Calculated properties

[HSE] wurtzite GaN [P63mc], Pb dopant on a Ga site, charge 0, spin 1/2, about C3v symmetry, nucleus: Ga with 4 N at 1.92 to 1.96 Å, 3.96 Å from the atom with the most spin, mean of 6 alike (remark: the sign means little, as η is near 1): ⁶⁹Ga quadrupole coupling constant = -5.94 MHz, quadrupole asymmetry parameter = 0.93
[r2SCAN on HSE06 geometries] β-Ga2O3 [C2/m], Li–Sn defect pair (Li_Ga–Sn_Ga), charge +1, spin 1, on the Ga site with 4 O at a mean 1.84 Å and the Ga site with 6 O at a mean 2.00 Å, about Cs symmetry, nucleus: Ga with 4 O at 1.82 to 1.86 Å, 3.3 Å from the atom with the most spin: ⁶⁹Ga quadrupole coupling constant = -18.2 MHz, atomic spin population (Voronoi partitioning) = -0.003 electrons